{"compound": "Ga2Al2TeSeS2", "space_group": "Pm", "method": "PBEsol+D3(BJ)", "remark": "doubtful: it includes the strain energy of another functional's geometry", "formation energy referenced to the P3m1 phases of GaAlTeS and GaAlSeS [meV/atom]": 3.021}